crystal	symmetry	case	lab value	theory	remark	E<sub>surf</sub> [J/m^2]
V<sub>2</sub>RuCoSi<sub>2</sub>(1 0 0) slab	Pmn2<sub>1</sub>, no. 31	thickness t = 7.4 Å	-	GGA-PBE	-	2.6
TiNiGe(0 0 1) slab	Pnma, no. 62	thickness t = 3.5 Å	-	SevenNet-l3i5 (machine-learned potential)	-	1.6
rock-salt indium(III) nitride(0 0 1) slab	-	thickness t = 16.3 Å	-	GGA-PBEsol	-	0.9
Ni<sub>3</sub>Sn<sub>4</sub>(1 1 0) slab	C2/m, no. 12	thickness t = 11.4 Å	-	MACE-MPA-0 (machine-learned potential)	-	1.0
LaMn2Si2	I4/mmm	(101) surface, 3.8 Å film	-	GGA-PBE	-	1.7
LaScSi	I4/mmm	(100) surface, 6.5 Å film	-	MACE-MPA-0 (machine-learned potential)	-	1.0
hexagonal nickel(II) selenide(10-10) slab	P6<sub>3</sub>/mmc, no. 194	thickness t = 6.3 Å	-	MACE-MPA-0 (machine-learned potential)	-	0.5
Hg<sub>3</sub>S<sub>2</sub>Te(11-20) slab	P3m1, no. 156	thickness t = 6.6 Å	-	r²SCAN	-	0.2
AgAl	R-3m	(10-11) surface, 10.2 Å film	-	EAM (force field)	-	1.1
LaIrSi<sub>3</sub>(1 0 0) slab	I4mm, no. 107	thickness t = 4.3 Å	-	vdW-DF2	doubtful: it includes the strain energy of another functional's geometry	1.0
CrSe	P63/mmc	(11-20) surface, 5.5 Å film	-	PET-OMat-S (machine-learned potential)	not the ground state	0.5
ordered In<sub>0.25</sub>Ga<sub>0.75</sub>P(0 1 0) slab	Cm, no. 8	thickness t = 7.8 Å	-	MACE-MPA-0 (machine-learned potential)	-	0.6
Li2FeNiO4	I-4m2	(100) surface, 3.9 Å film	-	PET-OMat-S (machine-learned potential)	-	0.6
Ti2SiGe3	C2	(100) surface, 4.3 Å film	-	rev-vdW-DF2	doubtful: it includes the strain energy of another functional's geometry	1.3
VCo<sub>3</sub>(1 0 0) slab	I4/mmm, no. 139	thickness t = 5.2 Å	-	GGA-PBEsol	doubtful	3.3
RuIrSi2	P4/mmm	(110) surface, 6.3 Å film	-	r²SCAN	-	0.8
Ru3Ga	P63/mmc	(0001) surface, 4.3 Å film	-	GGA-PBEsol	-	1.9
ordered Ga<sub>0.25</sub>Al<sub>0.75</sub>P<sub>0.75</sub>As<sub>0.25</sub>(11-20) slab	R3m, no. 160	thickness t = 5.8 Å	-	PET-MAD-S 1.6+D3(BJ) (machine-learned potential)	-	1.1
BaFe<sub>2</sub>PAs(1 0 0) slab	I4mm, no. 107	thickness t = 5.8 Å	-	RPBE	doubtful: it includes the strain energy of another functional's geometry	1.3
ordered In<sub>0.5</sub>Al<sub>0.5</sub>P<sub>0.5</sub>Sb<sub>0.5</sub>(11-20) slab	R3m, no. 160	thickness t = 4.3 Å	-	PBE+D3(BJ)	doubtful: it includes the strain energy of another functional's geometry	0.6
gallium(III) arsenide(1 1 0) slab	-	thickness t = 8.1 Å	surface energy = 0.73 J/m² (single crystal, (110) face, indentation bend fracture)	r²SCAN	doubtful: it includes the strain energy of another functional's geometry	0.7
elemental silver(1 1 0) slab	-	thickness t = 11.7 Å	Ag (Fm-3m): mean surface energy = 1.14 J/m² (crystal-vapor)	SCC-DFTB (tight binding)	-	1.2
MnAu<sub>4</sub>(1 1 0) slab	I4/m, no. 87	thickness t = 4.6 Å	-	r²SCAN	doubtful: it includes the strain energy of another functional's geometry	1.1
copper(0 0 1) slab	-	thickness t = 8.9 Å	Cu (Fm-3m): mean surface energy = 1.72 J/m² (solid at melting point)	r²SCAN+rVV10	-	2.0
ordered In<sub>0.5</sub>Ga<sub>0.25</sub>Al<sub>0.25</sub>N(11-20) slab	R3m, no. 160	thickness t = 8.3 Å	-	GGA-PBE	doubtful: it includes the strain energy of another functional's geometry	1.2
ordered Hf<sub>0.5</sub>Zr<sub>0.5</sub>Au<sub>2</sub>(1 0 0) slab	C2/m, no. 12	thickness t = 17.4 Å	-	PET-OMAD-S (machine-learned potential)	-	1.6
hexagonal lanthanum oxysulfide(11-20) slab	-	thickness t = 10.2 Å	-	PBE+D3	doubtful: it includes the strain energy of another functional's geometry	1.1
lanthanum yttrium oxide(11-20) slab	P3m1, no. 156	thickness t = 5.7 Å	-	SevenNet-0 (machine-learned potential)	-	1.1
delafossite PdCoO2	R-3m	(11-20) surface, 7.2 Å film	-	GGA-PBE	-	1.4
TaNbC2	P-6m2	(11-20) surface, 7.6 Å film	-	RPBE	doubtful: it includes the strain energy of another functional's geometry	2.4
Co<sub>3</sub>Ni<sub>2</sub>Si<sub>10</sub>(0 0 1) slab	C2/m, no. 12	thickness t = 8.0 Å	-	LDA	-	2.2
SiO2	Pna21	(010) surface, 14.1 Å film	SiO2 (phase not stated): mean surface energy = 0.2577 J/m² (powder, filler surface in air, sum of dispersion and polar components, gravimetric wetting measurement)	MACE-MPA-0+D3(BJ) (machine-learned potential)	-	2.0